## PbHfO$_3$ in its perovskite form, SG R3c, relaxed to stress = 0, a$_{pc}$ ≤ b$_{pc}$ ≤ c$_{pc}$, 1 domain, 0 K, const. strain
r2SCAN+rVV10 with PBEsol's Born charges and ε∞ results
remark: not checked against measurements; seems to include a switch that may be irreversible; the cell is polar, so this may be a frozen ferroelectric's response
differential permittivity along c averaged over fields from −1 to +1 MV/cm: 410
field-induced polarisation along c at 1 MV/cm, stiffer sense: 6.11 μC cm⁻²
charged energy density at 1 MV/cm along c, in the less polarisable sense: 2.83 J/cm³
induced dipole moment per unit volume at 1 MV/cm along +c or −c, whichever is dielectrically softer: 66.34 μC cm⁻²
energy stored per unit volume at 1 MV/cm with the field along c in the more easily polarised sense: 6.23 J/cm³

## the gas-phase reaction Ge(NMe2)3(OH) → Ge(NMe2)3 + OH
a collision-limit estimate on PBE0-D3(BJ) results
remark: not checked against measurements
maximum possible log10 k∞ at 200 °C, k∞ in s⁻¹: -27.2
maximum possible log10 k∞ at 300 °C, k∞ in s⁻¹: -19.3
maximum possible log10 k∞ at 400 °C, k∞ in s⁻¹: -13.8

## aqueous cleavage of the Si-H bond of Si(OSiH3)3-H (a cluster model of silicon's native oxide) by HF2⁻ with NH4⁺, with 3 extra water molecules treated explicitly, 1 mol L⁻¹ preassembled etchant, via an associative pathway
PBE0-D3(BJ)/SMD//B3LYP-D4 results
remark: this method missed its lab check
effective activation Gibbs energy at 25 °C (maximum rise above the lowest preceding minimum, reactants included): 76.6 kJ mol⁻¹
lg(k/s⁻¹) per bond from Eyring theory at 25 °C and c(preassociated etchant) = 1 mol/L: -0.6

## gas-phase reaction Ti(NMe2)4 → Ti(NMe2)3 + NMe2
a collision-limit estimate on ωB97M-V//PBE0-D3(BJ) results
remark: not checked against measurements; unsure, as CCSD(T) disagrees
maximum possible log10 k∞ at 200 °C, k∞ in s⁻¹: -15.1
maximum possible log10 k∞ at 300 °C, k∞ in s⁻¹: -9.0
maximum possible log10 k∞ at 400 °C, k∞ in s⁻¹: -4.8